According to r2SCAN+rVV10 shifted to the HSE06 gap, Br5 Li1 Np1 Tl1 [C2/c] has an onset of direct absorption at 1 per μm of 3.77 eV, a theoretical onset above band gap of 0.23 eV, an onset of direct absorption at 10 per μm of 4.94 eV, a direct absorption at 589 nm of 0.00 per μm and an efficiency of an ideal solar cell 0.5 μm thick by direct absorption of 0.4 %.
At the r2SCAN+rVV10 shifted to the HSE06 gap level, Cl3 P1 S4 Sn3 [R3] shows an onset of direct absorption at 1 per μm of 3.42 eV, a theoretical onset above band gap of 0.31 eV, an onset of direct absorption at 10 per μm of 3.45 eV, a direct absorption at 589 nm of 0.00 per μm and an efficiency of an ideal solar cell 0.5 μm thick by direct absorption of 1.4 %.